Simulation summary

[PBEsol] SnSiO4 [P2, #3], +2.4% biaxial strain in the (100) plane: direction-averaged hole mass mh (harmonic mean) = 4.382 m_e, strain energy Es = 2.009 meV per atom, mean in-plane stress (negative in compression) = 1.255 GPa
[PBE] Ge4S3Se5 [C2, #5], -2% biaxial strain in the (001) plane (remark: doubtful): direction-averaged hole mass mh (harmonic mean) = 0.576 m_e
[PBE] MoWO6 [Amm2, #38], -1.6% biaxial strain in the (001) plane (remark: doubtful): direction-averaged hole mass mh (harmonic mean) = 1.593 m_e
[PBE] SnGeSi4N8 [Pm, #6], +1.6% biaxial strain in the (001) plane: direction-averaged hole mass mh (harmonic mean) = 1.273 m_e, mean in-plane stress (negative in compression) = 4.986 GPa
[PBE] ilmenite NiTiO3 [R-3, #148], -1.2% uniaxial strain along [1-100] (remark: doubtful): direction-averaged hole mass mh (harmonic mean) = 1.674 m_e
[RPBE] Li7SbO6 [R3, #146], +1.2% shear strain between [1-100] and [11-20] (remark: doubtful): direction-averaged hole mass mh (harmonic mean) = 5.138 m_e
[PBE] H2PbCo2As2O10 [C2/m, #12] (remark: doubtful): direction-averaged hole mass mh (harmonic mean) = 6.167 m_e
[PBE] Hf2ZrTiO8 [P2, #3] (remark: doubtful): direction-averaged hole mass mh (harmonic mean) = 2.946 m_e
[PBE+D3(BJ)] SnPtS4 [C2/m, #12], -1.5% uniaxial strain along [001] (remark: doubtful): direction-averaged hole mass mh (harmonic mean) = 0.982 m_e
[LAK] SiGeO4 [F-43m, #216] (remark: doubtful): direction-averaged hole mass mh (harmonic mean) = 1.762 m_e
[PBEsol] B4AsSb3 [Cm, #8], at 0.5 GPa: direction-averaged hole mass mh (harmonic mean) = 0.215 m_e
[PBEsol] Sc2ZrO5 [Cmc2_1, #36] (remark: doubtful): direction-averaged hole mass mh (harmonic mean) = 1.270 m_e
[PBEsol] ScInN2 [C2/m] (remark: doubtful): direction-averaged hole mass mh (harmonic mean) = 0.708 m_e
[LDA] BaSrTi2O6 [P4/mmm, #123], +1.5% biaxial strain in the (001) plane (remark: doubtful): direction-averaged hole mass mh (harmonic mean) = 1.090 m_e
[PBE+D3(BJ)] Ga8Se5S3 [Cm]: direction-averaged hole mass mh (harmonic mean) = 0.292 m_e
[WC] GaAl3PAs3 [Cm, #8], +0.8% uniaxial strain along [010]: direction-averaged hole mass mh (harmonic mean) = 0.221 m_e, strain energy Es = 0.485 meV per atom, uniaxial stress (tension positive) = 0.875 GPa